monoclinic zirconium dioxide [#14], Al dopant on a Zr site paired with a La dopant on a Zr site, charge -1, spin 1/2, about C1 symmetry, nucleus: Zr with 7 O at 2.02 to 2.34 Å, 3.62 Å from the atom with the most spin
functional: PBEsol on HSE06 geometries
remark: this charge is never the stable one; the isotropic part is numerically unsure by about 3 MHz; the isotropic part lacks core polarization
isotropic ⁹¹Zr hyperfine coupling a: 4.15 MHz

HZO [#7], Si dopant on a Hf site paired with a W dopant on a Hf site, polar orthorhombic phase, Hf and Zr in alternate (001) planes, charge 0, spin 1, about C1 symmetry, nucleus: Zr with 7 O at 2.11 to 2.30 Å, 3.36 Å from the atom with the most spin
functional: DD-PBE0 on HSE06 geometries
remark: hardly checked against measurements for such a metal; the isotropic part is numerically unsure by about 3 MHz; the isotropic part lacks core polarization
isotropic ⁹¹Zr hyperfine coupling a: -5.62 MHz